Calculated properties

We ran r²SCAN on HSE06 geometries on a defect pair of a substitutional N impurity and a substitutional Al impurity in cubic diamond (C) (charge +1, spin 1/2, about Cs symmetry, nucleus: C with 3 C at 1.49 to 1.51 Å and 1 Al at 1.79 Å, with the most spin, mean of 2 alike) (remark: probably depends on the cell's size; in a test radical the isotropic part was over 25% off the all-electron value) and found that its ¹³C isotropic hyperfine parameter a_iso is 19.7 MHz and its ¹³C anisotropic hyperfine parameter b (A∥ = a + 2b) is 16.4 MHz.